Calculated properties

Within r2SCAN+rVV10, beta-SnS [No. 63] is found to have an energy of a vacancy of S in a face of 2.29 eV.
SnGeS₃ [No. 14] was studied in r2SCAN+rVV10, where its energy of a vacancy of S in a face equals 1.61 eV.